Simulation summary

substitutional Cr on the Al site at the Σ3 (111)[1-10] symmetric tilt grain boundary of CsCl-type RuAl, preferred segregation site, areal solute density 1/0.62 nm⁻² by r2SCAN meta-GGA => shortest Cr-Ru distance from the solute 2.34 Å, shortest Cr-Al distance from the solute 2.94 Å, Bader charge of the Cr solute 0.82 e, Hirshfeld magnetic moment of the Cr solute 0.00 μB, Voronoi volume of the Cr solute 13.8 Å³